Computed values

Task: estimate the WC result for neutral hydrogen in an interstitial position (Hᵢ) in CuAl₄ [I4/mmm] (25 atoms/cell) (remark: doubtful: the k-mesh, or the interpolation on it, may be too coarse).
Answer: DOS near EF (about ±0.4 eV) 0.312 states/eV per atom

Q: What does PBEsol give for phosphorus replacing carbon (PC) in Ta₄GaAlC₂ [P6̄m2] (site fraction 1/8)?
A: The DOS near EF (about ±0.4 eV) is 0.376 states/eV per atom.

Task: estimate the PBEsol result for a neutral In-on-Zr antisite (13-fold site) in MgZr3Pt2PdIn2 [Cm] (27-atom cell).
Answer: DOS near EF (about ±0.4 eV) 0.533 states/eV per atom

Task: estimate the MS-PBEl result for Mn₆GaGe [P6̄m2].
Answer: DOS near EF (about ±0.4 eV) 0.935 states/eV per atom, DOS spin polarization near EF 1.85 % and max. atomic spin moment ms 1.860 μ_B

Q: What does mTASK give for Ag5Sn [C2/m]?
A: The DOS near EF (about ±0.4 eV) is 0.232 states/eV per atom.

Q: What does r2SCAN give for aluminum replacing magnesium (AlMg) (site 1 of 3) in Mg₅ZnGa₆ [Immm] (site fraction 1/15)?
A: The DOS near EF (about ±0.4 eV) is 0.319 states/eV per atom.

Task: estimate the LDA result for Zn substituting for Ga in Ti2GaN [P63/mmc] (1 in 8).
Answer: DOS near EF (about ±0.4 eV) 0.430 states/eV per atom

Task: estimate the PBEsol result for Zr substituting for Hf in Ti2Hf2MoC5 [R-3m] (1 in 8).
Answer: DOS near EF (about ±0.4 eV) 0.251 states/eV per atom